First-principles data

Calculations on AlAs (#216) (in compression along [100], other stresses relaxed) with RPBE (remark: not checked against measurements) yield an ideal strength in compression (first peak of true stress vs. strain) of 8.24 GPa and a compressive ε_eng at σ_peak of 22 %.